{"compound": "fluorinated monoclinic ZrO₂(1̄11) surface (18.0 F/nm²)", "system": "surface Zr atom (bonded to 5 F and 3 O; 1.8 Å below the surface's top heavy atom; one of 3 alike)", "method": "PBEsol ΔSCF on r2SCAN+rVV10 geometries", "remark": "its lab check passed, but had no case like this; the surface is metastable, as it has a lower form; less sure for a transition metal in a compound", "EB(Zr 3d5/2) − EB(substrate Zr 3d5/2) [eV]": 0.85}
{"compound": "(101) surface of α-cristobalite SiO₂ with a single-silanol density of 4.9 nm⁻²", "system": "Zr atom (in C16H42N4Zr; bonded to 4 N, and to O of the surface) of reacted Zr(NEt2)4 (turned into C16H42N4Zr (with H2 from the slab, on O)), surface concentration Γ = 0.61 nm⁻²", "method": "HSE06 ΔSCF on r2SCAN+rVV10 geometries", "remark": "not checked against measurements; other products may be lower; less sure for a transition metal in a compound", "core-level Zr 3d5/2 binding-energy shift (relative to Zr bonded to 4 N in gaseous Zr(NEt2)4) [eV]": 1.91}